Simulation summary

BrCl2Cs3 in P-6m2 (+1.6% strain applied along the [0001] axis) was studied in DFT (LDA), where its mean electronic relative permittivity equals 2.610, its long-wavelength refractive index (mean over directions) equals 1.615 and its birefringence (extraordinary less ordinary index) equals 0.040.

Within r2SCAN+rVV10, NiSe6Ta2 in C2/m is found to have a formation energy of -0.75 eV per atom.